- orthorhombic Mo2Nb2Zr [Cmcm]: DFT-LDA electronic density of states near the Fermi level (within about 0.2 eV) 1.129 states/eV per atom